Simulation summary

a dielectric-dependent hybrid + spin-orbit coupling run on SrGeO3/SrxPb1−xGeO3 (x = 0.5), pseudomorphic on Sr0.5Pb0.5GeO3(001) (remark: this method failed a lab check: barrier for electrons) finished: electron barrier from the first layer into the second = -0.340 eV
DFT-r2SCAN run on V3Rh on H-terminated diamond(001) finished: interface energy = 2.92 J/m²
r²SCAN+rVV10 run on P-6m2 WC(11-20) on P2/c Lu2WO6(100) finished: shortest distance across = 2.02 Å, interface dipole = 0.80 eV
r²SCAN+rVV10 with HSE06 band edges run on Tl(10-10)/monolayer MoSe2 (remark: this method failed a lab check: a barrier's change between two contacts, against spectra) finished: electron barrier = 0.398 eV, hole barrier = 1.408 eV
r²SCAN+rVV10 run on Ir(001) on an YF3(010) substrate (remark: this method failed a lab check: a work of adhesion's change between two substrates) finished: work of separation = 0.49 J/m², work of adhesion (at most twice the metal's surface energy) = 0.49 J/m², contact angle = 149 degrees
r²SCAN+rVV10 run on Pm-3m YAg(110) on Pbcn MgTe2O5(001) (remark: this method failed a lab check: work of separation) finished: work of separation = 4.06 J/m²
r²SCAN with HSE06 band edges run on TaMoN in contact with BeTe(001) (remark: this method failed its lab check) finished: electron barrier = 2.02 eV, hole barrier = 0.39 eV
DFT-r2SCAN run on film of Zn3Bi on a-ZrO2 (remark: a learned potential made the glass; this method failed a lab check: effective work function on HfO₂) finished: effective work function = 3.912 eV
r²SCAN+rVV10 run on Ga3PO7(11-20) [R3m]/CuInO2(01-12) [R-3m] interface finished: work of separation = 1.53 J/m², shortest distance across = 1.87 Å, interface dipole = 0.66 eV
r²SCAN+rVV10 run on Pm-3m CoAl(110) on P-31m Li2ZrF6(10-10) finished: shortest distance across = 2.66 Å, interface dipole = 0.68 eV
DFT-r2SCAN run on S-for-Si substitution at the Al/Si interface, Al(001) on Si(001), 1.69×10¹⁴ per cm² (remark: a lone dopant may differ; an idealized interface; this method failed its lab check) finished: shift of the electron barrier (doped less clean) = -0.38 eV
r²SCAN+rVV10 with HSE06 band edges run on P-3m1 Ag2F(01-11) on P-3m1 MgBr2(0001) (remark: this method failed a lab check: a barrier's change between two metals on one substrate) finished: electron barrier = 1.62 eV, hole barrier = 3.84 eV
DFT-r2SCAN run on Ti2Pd in contact with CdTe(001) finished: interface energy = 0.55 J/m²
DFT-r2SCAN run on film of largely disordered Ti3Ba on a-HfO2, with 4.5 O/nm² at the interface (remark: a learned potential made the glass; this method failed its lab check) finished: effective work function = 3.383 eV
r²SCAN with HSE06 band edges run on YC2 in contact with Si(111) (remark: this method failed its lab check) finished: electron barrier = 0.65 eV, hole barrier = 0.47 eV
r²SCAN+rVV10 run on Fddd RuGa2(010) on P41212 TeO2(101) finished: work of separation = 1.38 J/m², shortest distance across = 1.90 Å, interface dipole = 0.25 eV
HSE06 + spin-orbit coupling run on GaAs1−xPx (x = 0.5)/AlAs, pseudomorphic on GaAs(001) finished: electron barrier from the first layer into the second = -0.198 eV, hole barrier from the first layer into the second = 0.435 eV, computed first layer's gap = 1.734 eV, computed second layer's gap = 1.971 eV
HSE06 + spin-orbit coupling run on Si1−xGex (x = 0.875)/GaAs, pseudomorphic on GaAs(110) finished: hole barrier from the first layer into the second = 0.502 eV, computed first layer's gap = 0.764 eV, computed second layer's gap = 1.304 eV
DFT-r2SCAN run on amorphous SiO2/largely crystalline HfO2 with a layer of Sc oxide (remark: a learned potential made the glass) finished: threshold shift = -0.062 V, added thickness = 2.118 Å, energy per cation from its crystalline oxide = 0.262 eV
r²SCAN+rVV10 with HSE06 band edges run on monolayer PtTeSe stacked on monolayer In2Se3-oct finished: electron barrier from the lower sheet into the upper = 0.788 eV
DFT-r2SCAN run on amorphous Be0.8La0.2O1.1 on GaN (remark: a learned potential made the glass) finished: insulator density = 3.996 g/cm³, insulator's optical permittivity = 3.224
DFT-r2SCAN run on NbIr in contact with InAs(110) finished: interface energy = 1.05 J/m²
r²SCAN with HSE06 band edges run on Ba on Ga2AsP(001) (remark: this method failed a lab check: a barrier's change between two contacts on one III–V crystal; this method failed a lab check: a barrier's change between two nitrides or other such compounds on Si or Ge) finished: electron barrier = 1.11 eV, hole barrier = 0.70 eV
r²SCAN+rVV10 with HSE06 band edges run on I-42d CuInSe2(103) on I-42d CuGaTe2(103), fit 2 (remark: not checked against measurements) finished: valence offset (film less substrate) = -0.45 eV, conduction offset (film less substrate) = -0.90 eV